Q: What does r²SCAN give for Hf2Nb2TiC5 (space group R3m)?
A: The DOS near E<sub>F</sub> (about ±0.4 eV) is 0.272 states/eV per atom.

Q: What does HSE06 give for an Al dopant on a Ni site (site 1 of 2) in La<sub>4</sub>Ni<sub>3</sub>O<sub>8</sub> (La438) (space group Fmmm) (substitution level 1/6) (remark: doubtful: the cells may be in different spin or electronic states, so their differences needn't come from the stated change)?
A: The ΔE<sub>sub</sub> is -5.81 eV.

Q: What does HISS give for a film, in (110) orientation, of Sr<sub>2</sub>Ir (thickness ~8 Å, Rh replacing the outermost Ir atoms)?
A: The DOS near E<sub>F</sub> (about ±0.2 eV) is 0.661 states/eV per atom.

Task: estimate the rVV10 result for a Sb dopant on a Te site (site 2 of 3) in ordered TiS<sub>0.5</sub>Te<sub>1.5</sub> (space group Pm) (substitution level 1/12).
Answer: DOS near E<sub>F</sub> (about ±0.4 eV) 0.515 states/eV per atom

Task: estimate the HSE06 result for MgLa<sub>2</sub>MnO<sub>6</sub> (space group R-3).
Answer: volume 11.6 A^3/atom

Q: What does r²SCAN give for MnCoFe<sub>3</sub>Ni<sub>3</sub> (space group I4mm)?
A: The volume is 11.5 A^3/atom.

Task: estimate the r²SCAN result for Hf substituting for Zr in ZrPd6In (space group P4/mmm) (1 in 4).
Answer: ΔE<sub>sub</sub> -0.16 eV

Task: estimate the HSE06 result for the (100) facet of Cs<sub>2</sub>PtHgBr<sub>6</sub> (space group I4/mmm) (7.8 Å thin film).
Answer: E<sub>vac</sub> − E<sub>CBM</sub> 3.77 eV

Q: What does optB88-vdW give for the (001) surface of Ir2NiO6 (space group P42/mnm) (13.9 Å film)?
A: The DOS near E<sub>F</sub> (about ±0.2 eV) is 0.600 states/eV per atom, the spin polarisation in the vicinity of the Fermi level is -7.31 % and the highest spin moment of any atom is 1.255 μB.

Task: estimate the r²SCAN result for Ba<sub>2</sub>UMnO<sub>6</sub> (space group Fm-3m).
Answer: calculated maximum bandgap in the neighbourhood of the Fermi energy 1.207 eV and calculated gap between the highest occupied and lowest unoccupied levels 0.000 eV

Q: What does SevenNet-l3i5 (machine-learned potential) give for a Sb dopant on a Ge site in CaMgGe (space group P4/nmm) (substitution level 1/8)?
A: The ΔE<sub>sub</sub> is -0.47 eV.

Task: estimate the PBEsol result for Cu3BiSe4 (space group Pmn21).
Answer: compression modulus 67 GPa

Q: What does HISS give for the (110) facet of Rh<sub>4</sub>PtAl<sub>5</sub> (space group P4/mmm) (8.3 Å thin film)?
A: The DOS near E<sub>F</sub> (about ±0.2 eV) is 0.259 states/eV per atom.

Task: estimate the PBEsol result for the (101) facet of MoIr<sub>5</sub>Al<sub>4</sub> (space group P4/mmm) (11.4 Å thin film).
Answer: DOS near E<sub>F</sub> (about ±0.2 eV) 0.394 states/eV per atom

Task: estimate the HSE06 result for the (100) facet of SrB<sub>2</sub>C<sub>2</sub> (space group I4/mcm) (10.8 Å thin film).
Answer: surface energy per unit area 1.96 J m-2

Q: What does vdW-DF give for a Si dopant on an As site (site 1 of 2) in In<sub>3</sub>As<sub>2</sub>Sb (space group P6<sub>3</sub>mc) (substitution level 1/12) (remark: doubtful: it includes the strain energy of another functional's geometry)?
A: The ΔE<sub>sub</sub> is 1.21 eV.

Q: What does HISS give for the (010) facet of Ir<sub>5</sub>RhAl<sub>6</sub> (space group Cmmm) (6.3 Å thin film) (remark: doubtful: it includes the strain energy of another functional's geometry)?
A: The surface energy per unit area is 2.44 J m-2.

Task: estimate the HSE06 result for a film, in (100) orientation, of BaMgAsF (thickness t ≈ 11 Å (ordered-cell indices)).
Answer: ionisation energy 4.09 eV

Q: What does CAM-B3LYP give for a Mg dopant on an Au site in LaAuO<sub>3</sub> (space group P2<sub>1</sub>/m) (substitution level 1/6)?
A: The calculated maximum bandgap in the neighbourhood of the Fermi energy is 3.495 eV, the calculated gap between the highest occupied and lowest unoccupied levels is 2.175 eV, the net spin magnetization integrated over the cell is 1 μB and the highest spin moment of any atom is 0.316 μB.

Q: What does PBEsol give for the (11-20) facet of SrZnO<sub>2</sub> (strontium zinc oxide) (space group R-3m) (7.6 Å thin film)?
A: The E<sub>vac</sub> − E<sub>CBM</sub> is 2.38 eV.

Task: estimate the SevenNet-l3i5 (machine-learned potential) result for ZrO2 (space group P42/nmc).
Answer: Hill-averaged shear modulus G<sub>H</sub> 42.99 GPa, Hill Young's modulus E<sub>H</sub> 118.3 GPa, C<sub>11</sub> 329.4 GPa, C<sub>12</sub> 215.3 GPa, C<sub>13</sub> 48.88 GPa and C<sub>33</sub> 229.6 GPa
Experimentally, it has a Young's modulus of 205 GPa (298 K, partially stabilised with 3 mol% Y2O3). Experimentally, ZrO2 (baddeleyite, P21/c) has a shear modulus of 97 GPa.

Q: What does HSE06+D3(BJ) give for ScSb<sub>3</sub>S<sub>6</sub> (space group P2<sub>1</sub>/m)?
A: The calculated maximum bandgap in the neighbourhood of the Fermi energy is 1.391 eV and the calculated gap between the highest occupied and lowest unoccupied levels is 1.391 eV.

Task: estimate the BEEF-vdW result for Hf<sub>2</sub>WTiO<sub>8</sub> (space group Pm).
Answer: DOS near E<sub>F</sub> (about ±0.4 eV) 0.478 states/eV per atom, spin polarisation in the vicinity of the Fermi level 26.20 % and highest spin moment of any atom 0.494 μB

Task: estimate the PET-OMat-S (machine-learned potential) result for Ir<sub>4</sub>CoAl<sub>5</sub> (space group P4/mmm).
Answer: volume 13.3 A^3/atom

Task: estimate the PBEsol result for a Ga dopant on a Zn site (site 2 of 2) in MgCd<sub>2</sub>Zn<sub>2</sub>O<sub>5</sub> (space group Cm) (substitution level 1/6).
Answer: calculated maximum bandgap in the neighbourhood of the Fermi energy 0.404 eV and calculated gap between the highest occupied and lowest unoccupied levels 0.000 eV

Task: estimate the r²SCAN result for orthorhombic Rh2ZnB (space group Cmcm).
Answer: heat of formation -0.48 eV per atom

Q: What does HSE06 give for CoIn<sub>4</sub> (space group Pm-3m)?
A: The Poisson's ratio from the Hill-averaged bulk and shear moduli is 0.352.

Q: What does HSE06 give for SrZnGa (space group P6<sub>3</sub>/mmc) (remark: doubtful: it includes the strain energy of another functional's geometry)?
A: The heat of formation is -0.34 eV per atom.

Task: estimate the PET-OMat-S (machine-learned potential) result for Sn3Si2 (space group Imm2).
Answer: volume 29.5 A^3/atom

Task: estimate the MACE-MPA-0 (machine-learned potential) result for Rh substituting for Fe in L12 Ni3Fe (space group Pm-3m) (1 in 8).
Answer: ΔE<sub>sub</sub> 0.66 eV

Q: What does HSE06 give for a neutral Pd monovacancy (site 3 of 5) in CrPd<sub>14</sub>Ga (space group P4/mmm) (32-atom simulation cell) (remark: doubtful)?
A: The net spin magnetization integrated over the cell is 2.198 μB.

Q: What does r²SCAN give for a Se dopant on a S site in Y<sub>5</sub>SnS<sub>4</sub> (space group I4/m) (substitution level 1/12)?
A: The DOS near E<sub>F</sub> (about ±0.4 eV) is 0.383 states/eV per atom.